{"compound": "HfRe(210)", "space_group": "Pm-3m, no. 221", "method": "r2SCAN", "electron work function [eV]": 3.99}
{"compound": "MnGa2(101)", "space_group": "P-1, no. 2", "method": "r2SCAN", "electron work function [eV]": 4.30}
{"compound": "SnTe5(010)", "space_group": "P2/m, no. 10", "method": "r²SCAN+rVV10", "electron work function [eV]": 4.56}
{"compound": "D022 VAl3(110)", "method": "r²SCAN+rVV10", "electron work function [eV]": 4.13}
{"compound": "TiBeGa(11-28)", "space_group": "P63/mmc, no. 194", "method": "r2SCAN", "electron work function [eV]": 4.20}
{"compound": "Ta2FeOsAl2(100)", "space_group": "P21/m, no. 11", "method": "r2SCAN", "electron work function [eV]": 4.37}
{"compound": "Nb5O4(310)", "space_group": "I4/m, no. 87", "method": "PBEsol", "electron work function [eV]": 4.17}
{"compound": "MgPd4(231)", "space_group": "I4/m, no. 87", "method": "r2SCAN", "electron work function [eV]": 4.50}
{"compound": "Hf2C(10-14)", "space_group": "R-3m, no. 166", "method": "r2SCAN", "electron work function [eV]": 3.72}
{"compound": "YZnC6", "space_group": "P6/mmm", "system": "(0001) surface", "method": "r²SCAN+D4", "electron work function [eV]": 3.66}
{"compound": "AlTi3SiN6(001)", "space_group": "P21/m, no. 11", "method": "r2SCAN", "electron work function [eV]": 6.35}
{"compound": "FeCoB(112)", "space_group": "P4/mbm, no. 127", "method": "r2SCAN", "electron work function [eV]": 4.23}
{"compound": "WMo2Ni3Pd3(001)", "space_group": "Pmmn, no. 59", "system": "no spin", "method": "r2SCAN", "electron work function [eV]": 5.10}
{"compound": "CaLa2Cu6(11-21)", "space_group": "P6/mmm, no. 191", "method": "r2SCAN", "electron work function [eV]": 3.18}
{"compound": "Y2GeSi", "space_group": "P21/m", "system": "(10-2) surface", "method": "r2SCAN", "electron work function [eV]": 3.05}
{"compound": "NaNb3N4(01-13)", "space_group": "P-3m1, no. 164", "method": "r2SCAN", "electron work function [eV]": 3.39}